Computed values

[r2SCAN] monoclinic intermetallic Au7Ag5 in C2/m, point defect In_{Ag} (next to 5 Ag and 7 Au), 1 in 15 (remark: doubtful): DOS within ~0.4 eV of EF = 0.236 states/eV per atom
[PBEsol] tetragonal calcium iridium iron germanide (CaIrFeGe2) in I-4m2, point defect Ru_{Fe}, 1 in 5: DOS within ~0.4 eV of EF = 0.635 states/eV per atom, spin polarization near EF = -33.83 %, M_tot per cell = 3.028 μB, highest spin moment of any atom = 0.858 μB